First-principles data

C (carbon) [Fd-3m], substitutional calcium atom, neutral, 1e20 defects/cm³
functional: PBEsol (partly with r²SCAN force constants) + T-matrix and Boltzmann transport
remark: the same calculation in r2SCAN missed its lab check; rough, as its electronic state depends on the k-points; the force constants are rough; sensitive to a small gap between the defect's levels
lattice thermal conductivity at 200 K: 826 W/(m K)
lattice thermal conductivity at 400 K: 408 W/(m K)
lattice thermal conductivity at 600 K: 357 W/(m K)

c-boron nitride, iron replacing boron, charge -1, 4 unpaired electrons, no free-carrier scattering, 1e20 defects/cm³
functional: r²SCAN + T-matrix and Boltzmann transport
remark: this method missed its lab check on dopants that give free carriers; the defect's scattering is probably a little low; leaves out scattering by the defect's spin or reorientation
lattice thermal conductivity at 200 K: 500 W/(m K)
lattice thermal conductivity at 400 K: 292 W/(m K)
lattice thermal conductivity at 600 K: 247 W/(m K)